amorphous Si32As24Se44 by r2SCAN+rVV10 (remark: a learned potential made the glass) → mean Born effective charge (BEC) on arsenic atoms -0.11 e, mean Born effective charge (BEC) on selenium atoms -1.27 e, mean Born effective charge (BEC) on silicon atoms 1.84 e
Ga14.3Sn9.5In7.9Zn7.9O60.3 glass by r2SCAN+rVV10 (remark: a learned potential made the glass) → mean Born effective charge (BEC) on gallium atoms 2.98 e, mean Born effective charge (BEC) on indium atoms 3.27 e, mean Born effective charge (BEC) on oxygen atoms -2.05 e, mean Born effective charge (BEC) on tin atoms 3.95 e, mean Born effective charge (BEC) on zinc atoms 2.15 e
amorphous Si71Zr23P6 oxide by r2SCAN+rVV10 (remark: a learned potential made the glass; the cells have voids) → mean Born effective charge (BEC) on oxygen atoms -1.80 e, mean Born effective charge (BEC) on phosphorus atoms 3.52 e, mean Born effective charge (BEC) on silicon atoms 3.38 e, mean Born effective charge (BEC) on zirconium atoms 4.40 e
La20.2Si16.5O63.3 glass by r2SCAN+rVV10 (remark: a learned potential made the glass) → mean Born effective charge (BEC) on lanthanum atoms 4.04 e, mean Born effective charge (BEC) on oxygen atoms -2.11 e, mean Born effective charge (BEC) on silicon atoms 3.15 e
Ta20.8Zr5.5Al4.3O69.4 glass by r2SCAN+rVV10 (remark: a learned potential made the glass) → mean Born effective charge (BEC) on aluminum atoms 3.28 e, mean Born effective charge (BEC) on oxygen atoms -2.40 e, mean Born effective charge (BEC) on tantalum atoms 5.91 e, mean Born effective charge (BEC) on zirconium atoms 5.41 e
Al26.4La8.8Y4.8O60 glass by r2SCAN+rVV10 (remark: a learned potential made the glass) → mean Born effective charge (BEC) on aluminum atoms 2.68 e, mean Born effective charge (BEC) on lanthanum atoms 3.93 e, mean Born effective charge (BEC) on oxygen atoms -2.04 e, mean Born effective charge (BEC) on yttrium atoms 3.63 e
Hf15.2La13.7Sc8.1O63 glass by r2SCAN+rVV10 (remark: a learned potential made the glass) → mean Born effective charge (BEC) on hafnium atoms 4.83 e, mean Born effective charge (BEC) on lanthanum atoms 4.19 e, mean Born effective charge (BEC) on oxygen atoms -2.55 e, mean Born effective charge (BEC) on scandium atoms 3.67 e
Hf–Mg–Al–O–N glass (21.8 at.% Hf, 11.3 at.% Mg, 10.5 at.% Al, 28.2 at.% O and 28.2 at.% N) by r2SCAN+rVV10 (remark: a learned potential made the glass) → mean Born effective charge (BEC) on aluminum atoms 2.76 e, mean Born effective charge (BEC) on hafnium atoms 4.54 e, mean Born effective charge (BEC) on magnesium atoms 2.13 e, mean Born effective charge (BEC) on nitrogen atoms -2.95 e, mean Born effective charge (BEC) on oxygen atoms -2.43 e
Zr–Y–O–N glass (26.1 at.% Zr, 14.7 at.% Y, 29.6 at.% O and 29.6 at.% N) by r2SCAN+rVV10 (remark: a learned potential made the glass) → mean Born effective charge (BEC) on nitrogen atoms -3.34 e, mean Born effective charge (BEC) on oxygen atoms -2.73 e, mean Born effective charge (BEC) on yttrium atoms 3.88 e, mean Born effective charge (BEC) on zirconium atoms 4.72 e
GeSbTeSe glass (atomic ratio Ge:Sb:Te:Se = 35:14:22:29) by r2SCAN+rVV10 (remark: a learned potential made the glass) → mean Born effective charge (BEC) on germanium atoms 2.16 e, mean Born effective charge (BEC) on antimony atoms 2.36 e, mean Born effective charge (BEC) on selenium atoms -2.27 e, mean Born effective charge (BEC) on tellurium atoms -1.95 e
Si–Mg–O–N glass (32 at.% Si, 5.2 at.% Mg, 50.3 at.% O and 12.6 at.% N) by r2SCAN+rVV10 (remark: a learned potential made the glass) → mean Born effective charge (BEC) on magnesium atoms 2.03 e, mean Born effective charge (BEC) on nitrogen atoms -2.03 e, mean Born effective charge (BEC) on oxygen atoms -1.72 e, mean Born effective charge (BEC) on silicon atoms 3.16 e
Sn13In10.9Si8.1Hf3.2O64.9 glass by r2SCAN+rVV10 (remark: a learned potential made the glass) → mean Born effective charge (BEC) on hafnium atoms 4.73 e, mean Born effective charge (BEC) on indium atoms 3.33 e, mean Born effective charge (BEC) on oxygen atoms -2.01 e, mean Born effective charge (BEC) on silicon atoms 3.40 e, mean Born effective charge (BEC) on tin atoms 4.00 e
amorphous Si70Sr24Al6 oxynitride with 68% N by r2SCAN+rVV10 (remark: a learned potential made the glass) → mean Born effective charge (BEC) on aluminum atoms 2.58 e, mean Born effective charge (BEC) on nitrogen atoms -2.35 e, mean Born effective charge (BEC) on oxygen atoms -2.01 e, mean Born effective charge (BEC) on silicon atoms 3.04 e, mean Born effective charge (BEC) on strontium atoms 2.48 e
Hf–Lu–Sr–O–N glass (33.8 at.% Hf, 3.6 at.% Lu, 2.4 at.% Sr, 30.1 at.% O and 30.1 at.% N) by r2SCAN+rVV10 (remark: a learned potential made the glass) → mean Born effective charge (BEC) on hafnium atoms 4.77 e, mean Born effective charge (BEC) on lutetium atoms 3.77 e, mean Born effective charge (BEC) on nitrogen atoms -3.31 e, mean Born effective charge (BEC) on oxygen atoms -2.69 e, mean Born effective charge (BEC) on strontium atoms 2.74 e
GaSbSeS glass (atomic ratio Ga:Sb:Se:S = 29:18:29:24) by r2SCAN+rVV10 (remark: a learned potential made the glass) → mean Born effective charge (BEC) on gallium atoms 2.65 e, mean Born effective charge (BEC) on sulfur atoms -2.19 e, mean Born effective charge (BEC) on antimony atoms 1.67 e, mean Born effective charge (BEC) on selenium atoms -1.88 e
GeSbTeSe glass (atomic ratio Ge:Sb:Te:Se = 25:17:14:44) by r2SCAN+rVV10 (remark: a learned potential made the glass) → mean Born effective charge (BEC) on germanium atoms 2.29 e, mean Born effective charge (BEC) on antimony atoms 2.65 e, mean Born effective charge (BEC) on selenium atoms -1.87 e, mean Born effective charge (BEC) on tellurium atoms -1.46 e